DFT results

antipolar orthorhombic (Pbca) HfO2 doped with 3.12 cat.% Sr, charge-compensated by oxygen vacancies on 1.56% of the O sites (stress-free, Hf31SrO63 SQS supercell, one configuration) was studied in LDA (remark: not checked against measurements), where its smallest pseudocubic lattice constant equals 4.954 Å, its intermediate edge length of the pseudocubic cell equals 5.027 Å and its long-axis lattice parameter of the pseudocubic cell equals 5.189 Å.
Ge (Fd-3m) doped with 0.463 at.% substitutional B (2.0×10²⁰ cm⁻³) (periodically doped with neutral impurities, r2SCAN cell parameters from before doping, excluding SOC, CB edge read at the L point) was studied in TASK on r2SCAN geometries (remark: the same calculation in HSE06 missed its lab check; the band edge that is followed isn't the host's outermost in this method), where its theoretical band gap change of the undoped host at the same hole concentration in a jellium background equals 0.002 eV.
Within optB88-vdW//rev-vdW-DF2, a CH3N(CH3)CHCH2 surface species on NiSi(010) with Ni and Si in the outermost layer (axis lengths b < a < c) (remark: the same calculation in rev-vdW-DF2 missed its lab check on binding energies) is found to have a ΔG_ads (harmonic approximation, 200 °C, 10 Pa) of -0.51 eV, a ΔG_ads (harmonic approximation, 300 °C, 10 Pa) of -0.20 eV and a ΔG_ads (harmonic approximation, 400 °C, 10 Pa) of 0.11 eV.
SrHfO3 (perovskite, 8 f.u.) with Ga-for-Hf substitution (×1) and interstitial H (×1) (stress-free P1 cell, most stable ordering found, pseudocubic frame with a ≤ b ≤ c) was studied in LDA (remark: the same calculation in PBEsol on the r2SCAN+rVV10 structure missed its lab check), where its optical dielectric constant along the a axis equals 4.43, its optical dielectric constant along the b axis equals 4.41 and its c-axis electronic dielectric constant equals 4.37.
N at the Σ9 (221)[1-10] symmetric tilt grain boundary in fcc Ir (one solute atom per 0.89 nm²) was studied in r²SCAN (remark: not checked against measurements), where its segregation energy to the free surface from an interstitial site in bulk iridium, solute left where cleavage leaves it (negative if bound) equals -3.16 eV.
gaseous F3NO (name: trifluoramine oxide) was studied in ωB97M-V without VV10//ωB97X-D3(BJ), where its magnitude of the dipole moment equals 0.15 D.
Within r²SCAN, an In atom (bonded to 5 O at 2.04 to 2.19 Å) in amorphous oxide with a metal composition of In:Ga:Zn = 2:2:1 (quenched structure 6, no defects) (remark: such values missed their lab check, which had only other elements; a learned potential made the glass; the sign means little, as η is near 1) is found to have a C_Q(¹¹⁵In) of -227 MHz and a η (EFG) of 0.92.
Within r²SCAN, a hydrogen interstitial defect (H_i) in Ti (P63/mmc) (alternative low-energy site, H coordinated by 4 Ti, 1.76 Å from the nearest ideal Ti position) is found to have a net Bader charge of hydrogen of -0.92 e and a Bader atomic volume of hydrogen of 6.3 Å^3.
Al lattice sites left vacant at random in CuAl2 (I4/mcm) (9% of Al sites, equivalent to 6.2 per 100 total lattice sites) was studied in PBEsol, where its root mean square deviation (RMSD) of atomic positions from the lattice sites equals 0.09 Å and its largest principal strain against the perfect crystal at equal volume (in any cell, uncertain by up to 2 points) equals 2.1 %.
La on Zr's site at the I2 stacking fault on (0001) in Zr (P63/mmc) was studied in RPBE on r2SCAN geometries (remark: not checked against measurements), where its segregation energy at the site closest to the fault plane (negative = bound) equals -0.205 eV.
Within r2SCAN+rVV10, one Ne atom in borophosphosilicate glass with three B and two P to 14 Si (modelled as Si28B6P4O75) (at one cell's bottleneck, in a ring of 4 Si, 1 B, 2 P and 7 O atoms, centred 2.02 Å from the nearest atom of the undisturbed glass, closest contact Ne to O 2.41 Å, at the transition state) (remark: the glass is a bond-switching model; the top is approximate, as no saddle converged) is found to have a highest harmonic frequency from the guest-only partial Hessian of 250 1/cm and a 2nd highest harmonic vibrational wavenumber of the guest in the rigid glass of 210 1/cm.
Within r2SCAN+rVV10, one CO2 molecule in Si44N62H26 supercell representing amorphous SiN:H with 20 at% H (deepest energy well in a single cell, centered 2.11 Å from the closest atom of the undisturbed matrix, with a closest contact of 2.07 Å between O and H) (remark: not checked against measurements; the glass is a bond-switching model; for the intact gas, which may also react with the glass) is found to have a dissolution energy (referenced to the free gas, negative if favorable) of -0.24 eV and a change in zero-point energy on dissolution of 0.03 eV.
the gas-phase reaction [Ti(OEt)4]2 → 2 Ti(OEt)4 was studied in a collision-limit estimate on ωB97M(2)//PBE0-D3(BJ) (remark: not checked against measurements), where its upper-bound log10 k(p→∞) at 200 °C, with k in s⁻¹ equals 8.8, its upper-bound log10 k(p→∞) at 300 °C, with k in s⁻¹ equals 11.1 and its upper-bound log10 k(p→∞) at 400 °C, with k in s⁻¹ equals 12.6.
An O atom (bonded to 1 Ga and 3 Zn; 3.69 Å from the defect) at an O vacancy holding one H (charge +1; as H on metal; the missing O was bonded to 4 Zn; nearest metals Zn at 1.8 Å, Zn at 1.9 Å, Zn at 1.9 Å, Zn at 2.7 Å and Ga at 3.8 Å) in a-GaZnO (Ga:Zn = 1:5) was studied in r²SCAN (remark: such values missed their lab check; a learned potential made the glass), where its C_Q (e²qQ/h) of ¹⁷O equals -2.56 MHz and its η (EFG) equals 0.28.
Within PBEsol, adsorbed atomic N on the (111) surface of Cu (Fm-3m) (unreconstructed, with the A step (close-packed, with a square microfacet), on the vicinal (557) surface with terraces 12.4 Å wide, one N per 7.6 Å of step, with N at the step, bonded to 2 Cu of the step's edge and 2 Cu of the step's foot) (remark: converged only to about 0.04 eV) is found to have a change in work function (Φ − Φ_clean) of 0.08 eV.
H3PO4-induced splitting of Si(NH2)3-N(CH3)2 (SiCN model cluster) at its Si–N bond under aqueous conditions (1 M etchant, 3 more waters treated explicitly, associative channel) was studied in ωB97M-V/C-PCM//B3LYP-D4 (remark: this method missed its lab check), where its ΔG of the reactant complex vs. separated reactants (25 °C) equals -26.6 kJ/mol, its Gibbs energy of activation for TS1 measured from the separated reactants (Si-O formation and H transfer, 25 °C) equals 11.2 kJ/mol, its Gibbs energy of the addition intermediate at 25 °C measured from the isolated reactants equals -82.9 kJ/mol, its free energy of the second transition state (Si–N bond breaking) relative to the isolated reactants at 25 °C equals -35.4 kJ/mol and its product-complex free energy at 25 °C, referenced to the free reactants equals -88.7 kJ/mol.
the elementary step *Al(CH3CH(CH2)CH3)Cl → *Al(CH3CH(CH2)CH3) + *Cl on the Al termination of RuAl(100) was studied in harmonic transition-state theory on RPBE//rev-vdW-DF2, where its log10 k_fwd (s⁻¹) at 200 °C equals 8.1, its log10 k_fwd (s⁻¹) at 300 °C equals 9.0, its log10 k_fwd (s⁻¹) at 400 °C equals 9.6 and its log10 of the reverse rate coefficient in s⁻¹ per surface site at 300 °C, for unit coverages of the reacting species equals 11.5.
Within transition-state theory with Eckart tunneling on ωB97M-V//ωB97X-D3(BJ), the oxidative addition reaction [Rh(acac)] + CH3OH → [RhH(CH3O)(acac)] in the gas phase (acac: acetylacetonate) (remark: this method missed its lab check on rates; a ground state's spin is unsure; needs a change of spin, so may be far slower; may be far slower at low pressure) is found to have a decadic logarithm of the infinite-pressure rate coefficient in cm³ s⁻¹ molecule⁻¹ for the singlet route at 100 °C of -15.7, a decadic logarithm of the infinite-pressure rate coefficient in cm³ s⁻¹ molecule⁻¹ for the singlet route at 200 °C of -15.6, a decadic logarithm of the infinite-pressure rate coefficient in cm³ s⁻¹ molecule⁻¹ for the singlet route at 300 °C of -15.5 and a decadic logarithm of the infinite-pressure rate coefficient in cm³ s⁻¹ molecule⁻¹ for the singlet route at 400 °C of -15.5.
the gas-phase dissociative ionization e⁻ + V(O)Me2 → VMe2 + O⁺ + 2 e⁻ was studied in ωB97M-V//ωB97X-D3(BJ) (remark: not checked against measurements; unsure, as CCSD(T) disagrees), where its Eth (thermochemical, 0 K) equals 20.01 eV.
Within RPBE//r2SCAN+rVV10, the reaction Zr* + 4 F* + 2 CH4(g) → Zr vacancy + ZrF2(CH3)2(g) + 2 HF(g) at a top Zr atom (originally bonded to 6 F) on amorphous-state ZrF4 (simulation cell with a 1.39 nm² cross-section parallel to the surface) (remark: r2SCAN+rVV10 missed its lab check on which materials etch; one site of one small amorphous model) is found to have an overall reaction energy per removed atom of 6.08 eV.
Within HSE06, N on O's site next to Si on Ga's site in beta-Ga2O3 (C2/m) (in its lowest form at each charge) (remark: the pair may not be bound; the supercell may bias an open shell's anisotropy; its two charges lie on unlike sites or axes; not checked against measurements) is found to have a defect level E(+1/0) − Ev, hydrostatic strain with ΔV/V₀ = -1.5% of 1.907 eV, a defect level E(+1/0) − Ev, hydrostatic strain with ΔV/V₀ = +1.5% of 1.931 eV, a (+1/0) charge transition level above the VBM at -2% biaxial strain in the (001) plane of 1.855 eV, a (+1/0) charge transition level above the VBM at +2% biaxial strain in the (001) plane of 1.898 eV, a (+1/0) charge transition level above the VBM at -1% strain under uniaxial stress along [100] of 1.936 eV and a (+1/0) charge transition level above the VBM at +1% strain under uniaxial stress along [100] of 1.900 eV.
Within r2SCAN-D4/SMD//B3LYP-D4 with 12 explicit outer waters, the aqueous ligand substitution [AuBr3(H2O)] + Br⁻ → [AuBr4]⁻ + H2O (remark: the same calculation in ωB97M-V/SMD missed its lab check; the method's mean absolute error on like measurements is 1.9 log units) is found to have a log10 of the stability constant at 25 °C of 4.9.
The reaction [C4H9O3P]H* + HfCl4 → [C4H9O3P]HfCl3* + HCl at a full inhibitor layer of butylphosphonic acid (bound by BuPO3H2 + OH* → PC4H10O3* + H2O; 5.4 per nm²), less one molecule per cell, on amorphous Al2O3 with 7.2 OH per nm² (1.11 nm² cell, gas at 10 Pa) was studied in transition-state theory on r2SCAN+rVV10 (remark: not checked against measurements; a chelated product may be lower; one patch of a glass that a learned potential made; the reference layer relaxed to a lower form; the slab has a lower form; with estimated vibrations), where its log10 of the backward rate constant (s⁻¹) at 250 °C equals 11.4.
Within HSE06-D3//r2SCAN+rVV10, MeOH adsorbed on fluorinated bixbyite In2O3(111), with 3.4 bridging F per nm² (coverage 0.56 per nm², intact) (remark: not checked against measurements) is found to have a ΔE_ads (negative means binding) of -1.27 eV.
Within ωB97M-V//r2SCAN+rVV10, the etch step (*Si)2(*SiH)SiH + HF(g) + NH3(g) → (*Si)2(*SiH)SiF + H2(g) + NH3(g) (HF replacing H, with NH3 as the proton's relay) on dimer-reconstructed Si(100)-(2×1) surface with each dimer atom capped by one H (simulation cell with a 1.18 nm² cross-section parallel to the surface) (remark: not checked against measurements) is found to have an E_ads of both molecules together before reaction (negative if bound) of -0.88 eV, an overall reaction energy, separated reactants to separated products of -0.94 eV, a reaction energy from the separated reactants to the adsorbed products, before desorption of -1.40 eV and a ΔE_des for both gaseous products of 0.46 eV.
Within ωB97M-V//ωB97X-D3(BJ), the gas-phase dissociative ionization e⁻ + WO2H(OiPr) → WO2H + OiPr⁺ (rearranged) + 2 e⁻ (remark: not checked against measurements) is found to have an Eth (thermochemical, 0 K) of 10.67 eV.
Within optB88-vdW//rev-vdW-DF2, the reaction Al(N(CH3)2)2(Cp)* → Al(N(CH3)2)(Cp)* + N(CH3)2* on Al-terminated Al3Ti(110) (remark: the same calculation in rev-vdW-DF2 missed its lab check) is found to have an activation barrier relative to the adsorbed reactant of 0.44 eV and an apparent activation barrier, referenced to the gas-phase reactant of -2.29 eV.
the gas-phase oxidative addition RhCl(CO) + SiH2Cl2 → Rh(SiH2Cl)Cl2(CO) was studied in PBE0-D3(BJ)//ωB97X-D3(BJ) (remark: the same calculation in ωB97M-V missed its lab check on activation energies; a lower saddle may exist), where its H(TS) − ΣH(isolated starting reactants) at 298 K for step 2 of 2 on the singlet path equals -67.9 kJ/mol.
Within optB88-vdW//r2SCAN+rVV10, the reaction NH2* + FC6H4NH2 → C6H5FN* + NH3 on amorphous Si3N4 with 4.3 NH2 and 4.3 NH per nm² (1.16 nm² cell) (remark: not checked against measurements; its edge-sharing tetrahedra may be unusually reactive; one patch of a glass that a learned potential made; the slab has a lower form) is found to have a final-state energy with products adsorbed, relative to reactants at infinite separation of -0.87 eV, an overall reaction energy, separated reactants to separated products of -0.33 eV and a desorption energy E_des of the gas-phase product of 0.54 eV.
Within r²SCAN, an O atom (bonded to 3 Ga; 3.56 Å from the defect) at interstitial H (charge -1; as H on metal; nearest metals Zn at 1.6 Å, Zn at 1.7 Å, Ga at 2.5 Å, Ga at 2.8 Å and In at 3.5 Å) in amorphous InGaZnO4 (remark: such values missed their lab check; a learned potential made the glass; usually not the lowest form at this charge; includes a lasting rearrangement of the glass) is found to have a C_Q (e²qQ/h) of ¹⁷O of 5.73 MHz and a η (EFG) of 0.19.
Within HSE06 (relaxed in HSE06), holes self-trapped as a peroxide in the +2 charge state in amorphous indium zinc oxide (In:Zn atomic ratio 1:1) (on atoms within a few Å of an O site at the top of the valence band, originally bonded to Zn at 2.00 Å, In at 2.09 Å, Zn at 2.09 Å, In at 2.17 Å) (remark: a learned potential made the glass; not checked against measurements, and a related check on crystals missed; one site in one model) is found to have a correlation energy U including structural relaxation of -1.15 eV.
An O atom (bonded to C and Al, and to Ru of the surface) of intact adsorbed AlMe2(OiPr) on Ru(0001) slab with an ordered (2×2) overlayer of O adatoms in threefold hcp positions (¼ monolayer) (at a coverage of 0.99/nm²) was studied in PBEsol ΔSCF on r2SCAN+rVV10 geometries (remark: not checked against measurements), where its core-level O 1s binding-energy shift (relative to O bonded to C and Al in gaseous AlMe2(OiPr), after adding the adsorbate-free surface's work function) equals -0.74 eV.